Simulation summary

optB88-vdW//rev-vdW-DF2 predicts that an adlayer of tmm on Ru(0001) (1.02 nm² cell, tmm: trimethylenemethane) (remark: a forced packing, past saturation) has a mean formation energy per adsorbate (5.9 per nm², against CH4(g) and H2(g)) of 4.45 eV.

ωB97X-D3(BJ) gives the transition structure for formation of TiBr3Cl and BBrCl2 via gas-phase ligand exchange of TiBr4 with BCl3 (singlet path, step 2 of 2) a magnitude of the imaginary frequency of 158 cm-1 and a total Hirshfeld charge on the first reactant's atoms of 0.09 e.

rev-vdW-DF2 predicts that Al/Ni-terminated NiAl(110) with one Al atom 2.1 Å below the surface replaced by C (C relaxes off the site) (remark: this method missed its lab check on pure metals; metastable, as a structure with a displaced host atom lies lower; reference state: metastable, as a structure with a displaced host atom lies lower) has a segregation energy (from the like site 4.2 Å deep, negative if this site is favored) of -0.63 eV.

LC-ωPBE-D3(BJ)/SMD//B3LYP-D4 predicts that the wet chemical oxidation of the Si-Ge bond in SiGe (cluster model SiH(GeH3)2-GeH3) by aqueous H2O2 (3 further explicit waters, etchant at 1 mol/L, one-step oxidation) (remark: this method missed its lab check; the change with temperature is unreliable; ωB97M-V's barriers for Ge and SiGe are far above those from measured etch rates) has a log10 of the Eyring rate per bond in s⁻¹ (80 °C, 1 mol/L of etchant) of -14.0.